| crystal | symmetry | case | functional | result |
|---|---|---|---|---|
| Mg2YSi2 | P4/mmm, #123 | -1.6% biaxial strain in the (001) plane | r²SCAN | mean density of states in a window of roughly ±0.2 eV centred on EF 0.326 states/eV per atom; strain energy per atom 5.691 meV/atom; average in-plane stress (tensile positive) -2.874 GPa |
| HfAu2In | P4/mmm, #123 | - | AM05 | mean density of states in a window of roughly ±0.2 eV centred on EF 0.659 states/eV per atom; Fermi-surface average of vF 5.067 10⁵ m/s |
| V3PdN | Pm-3m, #221 | - | GAM | mean density of states in a window of roughly ±0.2 eV centred on EF 0.992 states/eV per atom |
| Nb2InC | R-3m | on the lattice of Zr2InC | HSE06 | mean density of states in a window of roughly ±0.2 eV centred on EF 0.592 states/eV per atom; Fermi-surface average of vF 4.323 10⁵ m/s |
| Sn3SiGe4 | Cm | at 1.5 GPa | r²SCAN | mean density of states in a window of roughly ±0.2 eV centred on EF 0.065 states/eV per atom |
| Ca2Zn2GeSn | P-6m2, #187 | on the lattice of Sr2Zn2GeSn | r²SCAN | mean density of states in a window of roughly ±0.2 eV centred on EF 0.272 states/eV per atom |
| ZnPbSn2Te4 | P2/m, #10 | - | HSE06 | mean density of states in a window of roughly ±0.2 eV centred on EF 0.106 states/eV per atom |
| PtNiAgAl3 | P4mm | - | PBEsol | mean density of states in a window of roughly ±0.2 eV centred on EF 0.295 states/eV per atom; polycrystalline shear modulus in the Voigt-Reuss-Hill approximation 44.65 GPa; Hill-averaged Young's modulus 121.9 GPa; elastic tensor component C11 184.2 GPa; elastic tensor component C12 130.3 GPa; elastic tensor component C13 140.9 GPa |
| RhPt2Al4 | R-3m, #166 | - | HSE06 | mean density of states in a window of roughly ±0.2 eV centred on EF 0.113 states/eV per atom |
| Sc2WMo | P4mm | - | LDA | mean density of states in a window of roughly ±0.2 eV centred on EF 0.764 states/eV per atom; Fermi-surface average of vF 3.475 10⁵ m/s |
| copper | Fm-3m, #225 | +2% uniaxial strain along [001], other dimensions held | HISS | mean density of states in a window of roughly ±0.2 eV centred on EF 0.211 states/eV per atom; Fermi-surface average of vF 15.50 10⁵ m/s |
| HfZrAu2 | P4mm, #99 | - | vdW-DF3-opt2 | mean density of states in a window of roughly ±0.2 eV centred on EF 0.508 states/eV per atom; Fermi-surface average of vF 4.791 10⁵ m/s |
| VRu5 | Cmmm, #65 | on the lattice of VNi5 | HSE06 | mean density of states in a window of roughly ±0.2 eV centred on EF 0.638 states/eV per atom |
| Zr2CO | R-3m, #166 | -0.5% uniaxial strain along [0001] | OFR2 | mean density of states in a window of roughly ±0.2 eV centred on EF 0.299 states/eV per atom; Fermi-surface average of vF 6.745 10⁵ m/s; strain energy per atom 0.285 meV/atom; uniaxial stress (tension positive) -1.222 GPa |
| NiAsSe | Pmn21, #31 | - | PBEsol | mean density of states in a window of roughly ±0.2 eV centred on EF 0.535 states/eV per atom |
| PtCo4Pd | P2/m, #10 | on the lattice of MnCo4Pd | LDA | mean density of states in a window of roughly ±0.2 eV centred on EF 0.896 states/eV per atom; spin polarization near EF -56.03 %; maximum local spin moment 1.734 μB |
| Ca2Pd3Ga | R-3m, #166 | - | HSE06 | mean density of states in a window of roughly ±0.2 eV centred on EF 0.348 states/eV per atom; polycrystalline shear modulus in the Voigt-Reuss-Hill approximation 35.30 GPa; Hill-averaged Young's modulus 93.31 GPa; elastic tensor component C11 145.8 GPa; elastic tensor component C12 49.93 GPa; elastic tensor component C13 56.51 GPa |
| B19 TiPd | Pmma, #51 | -1.2% biaxial strain in the (100) plane | HSE06 | mean density of states in a window of roughly ±0.2 eV centred on EF 0.798 states/eV per atom; Fermi-surface average of vF 4.091 10⁵ m/s; strain energy per atom 3.489 meV/atom; average in-plane stress (tensile positive) -2.824 GPa |
| Ge3Sn | R3m, #160 | - | LDA | mean density of states in a window of roughly ±0.2 eV centred on EF 0.043 states/eV per atom |
| Nb3In | P4/mmm | - | LDA | mean density of states in a window of roughly ±0.2 eV centred on EF 0.616 states/eV per atom |
| CeTeH | P63/mmc, #194 | - | PBEsol | mean density of states in a window of roughly ±0.2 eV centred on EF 2.352 states/eV per atom; spin polarization near EF 96.03 %; polycrystalline shear modulus in the Voigt-Reuss-Hill approximation 49.93 GPa; Hill-averaged Young's modulus 119.8 GPa; elastic tensor component C11 127.7 GPa; elastic tensor component C12 33.51 GPa |
| HfRu4Zn2Ge | P4/mmm, #123 | - | PBEsol | mean density of states in a window of roughly ±0.2 eV centred on EF 0.967 states/eV per atom; polycrystalline shear modulus in the Voigt-Reuss-Hill approximation 96.96 GPa; Hill-averaged Young's modulus 253.6 GPa; elastic tensor component C11 361.3 GPa; elastic tensor component C12 119.2 GPa; elastic tensor component C13 175.9 GPa |
| Ru5PdSi4 | P4/mmm, #123 | - | PBEsol | mean density of states in a window of roughly ±0.2 eV centred on EF 0.669 states/eV per atom; polycrystalline shear modulus in the Voigt-Reuss-Hill approximation 113.9 GPa; Hill-averaged Young's modulus 298.9 GPa; elastic tensor component C11 463.1 GPa; elastic tensor component C12 170.3 GPa; elastic tensor component C13 172.1 GPa |
| LaPdSi | P-6m2, #187 | - | r²SCAN | mean density of states in a window of roughly ±0.2 eV centred on EF 0.689 states/eV per atom; Fermi-surface average of vF 4.118 10⁵ m/s |
| YAuAl2 | Cmcm, #63 | - | PBEsol | mean density of states in a window of roughly ±0.2 eV centred on EF 0.331 states/eV per atom; polycrystalline shear modulus in the Voigt-Reuss-Hill approximation 61.93 GPa; Hill-averaged Young's modulus 155.2 GPa; VRH Poisson's ratio 0.253; longitudinal sound speed in the polycrystalline material 5.019 km s⁻¹; transverse elastic wave velocity in the polycrystal 2.885 km s⁻¹ |
| Ag2ZnPbTe4 | I-42m | at 3 GPa | TM | mean density of states in a window of roughly ±0.2 eV centred on EF 0.285 states/eV per atom |
| SrTi2Ir3 | P4/mmm, #123 | - | PBEsol | mean density of states in a window of roughly ±0.2 eV centred on EF 0.614 states/eV per atom; polycrystalline shear modulus in the Voigt-Reuss-Hill approximation 68.35 GPa; Hill-averaged Young's modulus 177.6 GPa; elastic tensor component C11 240.2 GPa; elastic tensor component C12 80.03 GPa; elastic tensor component C13 104.4 GPa |
| Ti3Zr | Cmmm | - | HSEsol | mean density of states in a window of roughly ±0.2 eV centred on EF 1.165 states/eV per atom; Fermi-surface average of vF 4.046 10⁵ m/s |
| Hf2TiN | P63/mmc, #194 | - | PBEsol | mean density of states in a window of roughly ±0.2 eV centred on EF 0.911 states/eV per atom; polycrystalline shear modulus in the Voigt-Reuss-Hill approximation 85.73 GPa; Hill-averaged Young's modulus 217.4 GPa; elastic tensor component C11 290.9 GPa; elastic tensor component C12 114.8 GPa; elastic tensor component C13 72.83 GPa |
| Hf3ZrC2N2 | P4mm, #99 | on the lattice of Hf3TiC2N2 | SCAN | mean density of states in a window of roughly ±0.2 eV centred on EF 0.179 states/eV per atom |
| SrPdAl3 | I4mm, #107 | - | r²SCAN | mean density of states in a window of roughly ±0.2 eV centred on EF 0.416 states/eV per atom |
| CsSn4Bi3 | P4/mmm, #123 | - | LDA | mean density of states in a window of roughly ±0.2 eV centred on EF 0.448 states/eV per atom |